| Crystal | Symmetry | Method | Result |
|---|---|---|---|
| PbFeF5 | #15 | hybrid DFT (HSE06) | highest Fe on-site moment magnitude within atom-centered spheres 4.07 μB; highest F on-site moment magnitude within atom-centered spheres 0.10 μB |
| C18H32CuN2O16 | #2 | hybrid DFT (HSE06) | highest Cu on-site moment magnitude within atom-centered spheres 0.79 μB |
| RbCo2MnBr8 | #148 | hybrid DFT (HSE06) | highest Mn on-site moment magnitude within atom-centered spheres 4.34 μB; highest Co on-site moment magnitude within atom-centered spheres 2.62 μB; highest Br on-site moment magnitude within atom-centered spheres 0.14 μB |
| YCu4Co3O12 | #204 | hybrid DFT (HSE06) | highest Co on-site moment magnitude within atom-centered spheres 1.80 μB; highest Cu on-site moment magnitude within atom-centered spheres 1.04 μB |